Computed values

tetragonal Si4C3Ge [I-42m, tetragonal], [001] axis strained uniaxially by -0.8%
functional: PET-OMAD-S (machine-learned potential)
volume per atom: 12.5 A^3/atom